Simulation summary

CuZn(110) on TiO2(001) (brookite structure)
functional: r²SCAN+rVV10 with HSE06 band edges
electron barrier: 0.55 eV

CuAl(001) deposited on VIr₃(100)
functional: r²SCAN+rVV10
work of separation: 4.66 J/m²
shortest distance across: 2.50 Å
contact potential: -0.74 eV

AlInN₂(100) [wurtzite (11-20)]/AlAs(110) heterojunction
functional: r²SCAN+rVV10 with HSE06 band edges
valence offset (film less substrate): -0.62 eV
conduction offset (film less substrate): -0.08 eV

PtSb deposited on SiGe(110)
functional: r²SCAN with HSE06 band edges
remark: this method failed its lab check
electron barrier: 0.83 eV
hole barrier: 0.21 eV